DFT results

Nb monomer on Co(0001) | RPBE (remark: the same calculation in r2SCAN+rVV10 missed its lab check on metal adatoms) | adsorption energy from the free atom (negative if bound) -5.243 eV
a single Ru adatom on Mo(110) with Mg in a quarter of its top layer | r²SCAN+rVV10 (remark: this method missed its lab check on metal adatoms; the added element's arrangement is assumed) | adsorption energy from the free atom (negative if bound) -6.272 eV
lone ruthenium adatom on a pseudomorphic Ni monolayer film on Cu(100) | PBEsol (remark: the same calculation in r2SCAN+rVV10 missed its lab check on metal adatoms; the adatom is metastable, as it's lower once it enters or rearranges the surface; the added element's arrangement is assumed) | adsorption energy from the free atom (negative if bound) -6.433 eV
one W ad-atom on W(110) covered by 1.0 ML of pseudomorphic Pd | PBEsol (remark: the same calculation in r2SCAN+rVV10 missed its lab check on metal adatoms; the added element's arrangement is assumed) | adsorption energy from the free atom (negative if bound) -4.850 eV
single Mo adatom on the Ta(110) surface alloy with 25 at.% Sb in the outermost layer | RPBE (remark: the same calculation in r2SCAN+rVV10 missed its lab check on metal adatoms; the adatom is metastable, as it's lower once it enters or rearranges the surface; the adatom is partly embedded, or the surface buckles under it; the added element's arrangement is assumed) | adsorption energy from the free atom (negative if bound) -4.319 eV
single F adatom supported on a WSe₂ monolayer sheet | PBEsol (remark: not checked against measurements) | adsorption energy from the free atom (negative if bound) -2.031 eV
a single Pt adatom on bare α-Al2O3(0001) | rev-vdW-DF2 (remark: the same calculation in r2SCAN+rVV10 missed its lab check on metal adatoms) | adsorption energy from the free atom (negative if bound) -2.433 eV
Ru monomer on Pt(100) | r²SCAN+rVV10 (remark: this method missed its lab check on metal adatoms) | adsorption energy from the free atom (negative if bound) -5.858 eV
lone copper adatom on a pseudomorphic Pd monolayer film on Ru(0001) | r²SCAN+rVV10 (remark: this method missed its lab check on metal adatoms; the added element's arrangement is assumed) | adsorption energy from the free atom (negative if bound) -3.133 eV
single adsorbed ruthenium atom on a pseudomorphic ruthenium double layer supported on Rh(111) | RPBE (remark: the same calculation in r2SCAN+rVV10 missed its lab check on metal adatoms; the added element's arrangement is assumed) | adsorption energy from the free atom (negative if bound) -4.757 eV
one cobalt atom adsorbed on the bare (001) face of β-phase Mo₂N | RPBE (remark: the same calculation in r2SCAN+rVV10 missed its lab check on metal adatoms) | adsorption energy from the free atom (negative if bound) -3.185 eV
single Au adatom on clean tetragonal W₂N(001) (β-Mo₂N structure) | rev-vdW-DF2 (remark: the same calculation in r2SCAN+rVV10 missed its lab check on metal adatoms; the surface is metastable, as it has a lower form) | adsorption energy from the free atom (negative if bound) -3.934 eV
a single Ti adatom on bare GaN(10-10) | rev-vdW-DF2 (remark: the same calculation in r2SCAN+rVV10 missed its lab check on metal adatoms; the adatom is metastable, as it's lower once it enters or rearranges the surface) | adsorption energy from the free atom (negative if bound) -4.852 eV
Mo monomer on Mg(0001) | RPBE (remark: the same calculation in r2SCAN+rVV10 missed its lab check on metal adatoms) | adsorption energy from the free atom (negative if bound) -1.545 eV
single Nb atom adsorbed on graphene | PBEsol (remark: the same calculation in r2SCAN+rVV10 missed its lab check on metal adatoms; functionals disagree on its spin) | adsorption energy from the free atom (negative if bound) -1.994 eV
Al adatom on bare TiN(100) | rev-vdW-DF2 (remark: the same calculation in r2SCAN+rVV10 missed its lab check on metal adatoms) | adsorption energy from the free atom (negative if bound) -2.610 eV
As adatom on bare InAs(110) | rev-vdW-DF2 (remark: not checked against measurements) | adsorption energy from the free atom (negative if bound) -2.059 eV
Ru adatom on bare GaAs(110) | r²SCAN+rVV10 (remark: this method missed its lab check on metal adatoms; it lies within the top layers, so is no ordinary adatom; functionals disagree on its spin) | adsorption energy from the free atom (negative if bound) -4.235 eV
single Ni adatom on Ni(111) with 1.5% in-plane biaxial tension | RPBE (remark: the same calculation in r2SCAN+rVV10 missed its lab check on metal adatoms) | adsorption energy from the free atom (negative if bound) -3.114 eV
lone molybdenum adatom on a pseudomorphic Pt monolayer film on Ir(111) | PBEsol (remark: the same calculation in r2SCAN+rVV10 missed its lab check on metal adatoms; functionals disagree on its spin; the added element's arrangement is assumed) | adsorption energy from the free atom (negative if bound) -4.144 eV
Ce monomer on Ag(111) | r²SCAN+rVV10 (remark: this method missed its lab check on metal adatoms) | adsorption energy from the free atom (negative if bound) -3.467 eV
a single Ir adatom on Al(111) | RPBE (remark: the same calculation in r2SCAN+rVV10 missed its lab check on metal adatoms; the adatom is metastable, as it's lower once it enters or rearranges the surface) | adsorption energy from the free atom (negative if bound) -6.231 eV
single Ru adatom on monolayer MoS2 under 3% of biaxial tension | PBEsol (remark: the same calculation in r2SCAN+rVV10 missed its lab check on metal adatoms) | adsorption energy from the free atom (negative if bound) -3.894 eV